DFT results

Q: What does optB88-vdW give for PbGe2SeTe2 [Immm] (remark: doubtful: it includes the strain energy of another functional's geometry)?
A: The E_form is -0.24 eV per atom.

Task: estimate the SevenNet-l3i5 (machine-learned potential) result for NbRuCo [P63/mmc].
Answer: E_form -0.18 eV per atom

Task: estimate the r2SCAN+rVV10 result for FeNb2S6 [Cm] (Cm ordering, 56% unlike pairs).
Answer: E_form -1.00 eV per atom

Q: What does RPA@r2SCAN give for AlBAs2 [R3m]?
A: The E_form is -0.18 eV per atom.

Q: What does r2SCAN+SOC give for Sr4In2Ag6Sn3Ge5 [Fmm2] (remark: doubtful: it includes the strain energy of another functional's geometry)?
A: The E_form is -0.35 eV per atom.

Task: estimate the r2SCAN result for Co5Si [P-3m1].
Answer: E_form -0.17 eV per atom

Q: What does r2SCAN give for Sc3Au2Ga4 [C2/m]?
A: The E_form is -0.76 eV per atom.

Q: What does r2SCAN give for Y4PdO7 [C2/m] (remark: doubtful: it includes the strain energy of another functional's geometry)?
A: The E_form is -3.30 eV per atom.

Task: estimate the BEEF-vdW result for CdLi5 [P-62m].
Answer: E_form -0.12 eV per atom

Task: estimate the PET-MAD-S 1.6 (machine-learned potential) result for K2Au2TiTe4 [C222].
Answer: E_form -0.76 eV per atom

Q: What does WC give for CoPt2Cu [P4/mmm]?
A: The E_form is -0.11 eV per atom.

Task: estimate the HSE06 result for CuHgAlSe3 [Cm].
Answer: E_form -0.63 eV per atom

Task: estimate the PBEsol result for Cu2Fe2TeO6 [C2/m].
Answer: E_form -0.74 eV per atom

Task: estimate the PET-MAD-S 1.6 (machine-learned potential) result for In4GaAlP6 [Cm].
Answer: E_form -0.44 eV per atom

Task: estimate the PET-OMat-S (machine-learned potential) result for TiNbMoCo [Imm2].
Answer: E_form -0.06 eV per atom

Q: What does WC give for Ba2SrPbTe4 [P2/m]?
A: The E_form is -1.43 eV per atom.

Task: estimate the BEEF-vdW result for CoAgCu3 [R3m].
Answer: E_form 0.17 eV per atom

Q: What does r2SCAN+D4 give for MgAgCl3 [P-31m] (remark: doubtful: it includes the strain energy of another functional's geometry)?
A: The E_form is -1.55 eV per atom.

Task: estimate the r2SCAN result for Pt5Ag [P4/mmm].
Answer: E_form 0.00 eV per atom

Q: What does PBEsol give for Zr3Pt2NiSi3 [P3m1]?
A: The E_form is -0.99 eV per atom.

Task: estimate the RPA@r2SCAN result for Nb3W [Immm].
Answer: E_form -0.02 eV per atom

Task: estimate the HSE06 result for Ti3SiC [Pm-3m] (remark: doubtful: it includes the strain energy of another functional's geometry).
Answer: E_form -0.64 eV per atom

Q: What does SevenNet-l3i5+D3(BJ) (machine-learned potential) give for Ga4Al3NAs6 [R3m]?
A: The E_form is -0.30 eV per atom.

Q: What does LAK give for Ca2CuO2Cl2 [I4/mmm] (remark: doubtful: it includes the strain energy of another functional's geometry)?
A: The E_form is -2.39 eV per atom.